DFT results

Crystal; Case; Theory; Remark; Result
MoOCl4 adsorbed on the Mo(110) surface precovered with 10.7 × 10^14 H atoms/cm²; supercell area of 1.12 nm²; optB88-vdW//rev-vdW-DF2; "the same calculation in rev-vdW-DF2 missed its lab check on clean surfaces; an adsorbed state may be short-lived; it may split as it lands"; "adsorption energy (negative if bound) -4.37 eV; change in adsorption energy from the clean surface (positive if weaker) 1.61 eV"
amorphous SiC:H with a hydrogen content of 42 at.% (simulation cell Si40C44H60); reaction Si-C + H2O → Si-OH + H-C of one molecule with one Si-C bond, one site selected for low TS energy, d(Si–C) = 1.92 Å, attacked Si with 1 H and 3 C neighbors, leaving C with 4 Si, ∠Si–C–Si = 82°, 110°, 130° from the attacked bond; PBE0-D3(BJ) on r2SCAN+rVV10 geometries; "the same calculation in r2SCAN+rVV10 missed its lab check on reaction energies; the glass is a bond-switching model"; reaction energy (from the free gas and the empty glass, negative if favourable) -1.16 eV